Computed values

crystal  space group  case  method  remark  result
Al5P3BiSb  R3m  +1.8% shear strain between [1-100] and [0001]  DFT-PBEsol  -  DOS within ~0.2 eV of EF 0.093 states/eV per atom; energy difference ΔE with respect to the unstrained lattice 0.657 meV per atom; τ_shear 0.483 GPa
Pb2MnTeO6  Fm-3m  in the Ba2MnTeO6 lattice  DFT-PBEsol  -  max. atomic spin moment ms 4.113 Bohr magnetons
TiSi3O8  Pmmm  -  DFT-PBEsol  -  θD^el 1024 K
titanium aluminide (TiAl)  Pnma  -  hybrid DFT (HSE06)  -  DOS within ~0.4 eV of EF 0.415 states/eV per atom
TlPN2  Fd-3m  in the CsPN2 lattice  rVV10  without LO-TO splitting  maximum zone-center phonon frequency (no LO-TO splitting) 1117 1/cm
HfSiC2  Pmn21  -  DFT-PBEsol  -  θD^el 612.5 K
BaSrI4  R-3m  -  HSE12  -  calculated band-gap energy 4.54 eV
Au2GeSe3  Cc  -  DFT (r2SCAN)  without LO-TO splitting  maximum zone-center phonon frequency (no LO-TO splitting) 292 1/cm